{"compound": "VHf2NbO8", "space_group": "Cmm2", "method": "HSE06", "calculated electronic band gap [eV]": 2.53}
{"compound": "simple cubic P", "experimental value": "P (bulk phosphorene (black phosphorus)): band gap 0.3 eV (298 K, bulk)", "method": "HSE03", "calculated electronic band gap [eV]": 0.00}
{"compound": "ZnSe2", "space_group": "#225", "method": "r2SCAN", "calculated electronic band gap [eV]": 0.00}
{"compound": "Ag2CuNTe4", "space_group": "#113", "method": "r2SCAN+SOC", "calculated electronic band gap [eV]": 0.00}
{"compound": "SrMg2P2", "space_group": "#139", "system": "in the BaMg2P2 lattice", "method": "PBEsol", "calculated electronic band gap [eV]": 0.58}
{"compound": "Ta2WGe2", "space_group": "#127", "system": "(001) in-plane biaxial strain of -3%", "method": "mBEEF", "calculated electronic band gap [eV]": 0.00}
{"compound": "Al3GaP4S12Se4", "space_group": "#1", "method": "HSE06", "calculated electronic band gap [eV]": 3.10}
{"compound": "MnFeCu2Te4", "space_group": "P-42m", "method": "BEEF-vdW", "calculated electronic band gap [eV]": 0.00}
{"compound": "W3In", "space_group": "#123", "method": "HISS", "calculated electronic band gap [eV]": 0.00}
{"compound": "chalcopyrite CdGeAs2", "space_group": "#122", "system": "external pressure of 1 GPa", "experimental value": "CdGeAs2 (chalcopyrite, I-42d) at ambient pressure: band gap 0.53 eV (298 K)", "method": "evGW@r2SCAN", "calculated electronic band gap [eV]": 0.59}
{"compound": "Ga5NP2As2", "space_group": "#160", "method": "PBEsol", "calculated electronic band gap [eV]": 0.00}
{"compound": "Sr4Zr3O10", "space_group": "#139", "system": "uniaxial [110] strain of +1%", "method": "TASK", "calculated electronic band gap [eV]": 4.48}